Simulation summary

Y2SnTe4 (C2/m) by rev-vdW-DF2 => theoretical bandgap energy 0.53 eV
BiSc4Te3 (Pmm2) by HISS => DOS within ~0.4 eV of EF 0.393 states/eV per atom
O4SnZr (001) surface (C2/c), 5.7 Å film by DFT (r2SCAN) => CBM depth below vacuum 3.50 eV
La3Sn2Zn2 (Immm) by MACE-MPA-0 (machine-learned potential) => V/N 28.8 Å3/atom
Ag5PdSn2 (11-20) surface (P3m1), 7.7 Å film by DFT (LDA) => vacuum work function 4.37 eV
Ni6P2Sr (P4/mmm), neutral Ni vacancy (14-fold site), 36-atom cell by PBEsol+DMFT => largest paramagnetic-state d-shell local moment at long times 0.401 μ_B, largest unscreened (instantaneous) d-shell local moment 1.039 μ_B
Hg (10-10) surface (P63/mmc), 11.0 Å film by hybrid DFT (HSE06) => theoretical bandgap energy 0.00 eV; vs experiment: bulk Hg (solid): band gap 0 eV (a metal, no gap)
PtSiY2, (001) thin film, about 7 Å thick (on the ordered crystal's own axes), with Sc for the outermost Y by HSEsol+SOC => DOS within ~0.2 eV of EF 0.258 states/eV per atom